At the PBEsol level, tetragonal Mg5La4Y [P4/mmm] shows a density of states within about 0.2 eV of the Fermi energy of 1.052 states/eV per atom, a shear modulus (VRH average) of 22.11 GPa, an E_Hill of 55.50 GPa, a c11 of 48.85 GPa, a c12 of 31.64 GPa and a c13 of 32.29 GPa. According to HISS, a (001) film of TaV5W6 (about 13 Å thick ({110} on the underlying cubic axes)) has an E_vac − EF of 5.08 eV. According to LDA, a neutral As vacancy (next to 6 Cu and 1 Mg) in MgCuAs [P3m1] (54-atom cell) (remark: doubtful: the average over energy may be far from the value at the Fermi level itself, and can even change the other way) has a density of states within about 0.4 eV of the Fermi energy of 0.146 states/eV per atom. At the PBEsol level, YNp3H8 [Pm-3m] shows a ΔHf of -0.22 eV/atom.